TiWCu, (100) slab, about 8 Å thick, orientation given in the ordered crystal's axes, with silver in place of the outermost copper
functional: DFT-PBEsol
mean nearest-neighbor separation: 2.622 Å
thickness t measured between outermost atomic centres: 6.798 Å
distance from a substituted site to the nearest host atom in the film: 2.680 Å

MgPdGa (Pnma, #62), (100) facet, 8.7 Å thick film
functional: DFT-r2SCAN
mean nearest-neighbor separation: 2.616 Å
slab thickness between the outermost nuclei: 7.821 Å
shortest interatomic distance: 2.489 Å

Mg<sub>2</sub>AuAg, (110) slab, roughly 9 Å in thickness, outermost Ag sites occupied by Cu
functional: DFT-PBEsol
mean nearest-neighbor separation: 2.728 Å
thickness t measured between outermost atomic centres: 7.013 Å
distance from a substituted site to the nearest host atom in the film: 2.636 Å

ZrV<sub>2</sub>Ru<sub>3</sub> (P4/mmm, #123), (110) facet, 6.3 Å thick film
functional: DFT-r2SCAN
mean nearest-neighbor separation: 2.554 Å
slab thickness between the outermost nuclei: 4.795 Å
shortest interatomic distance: 2.479 Å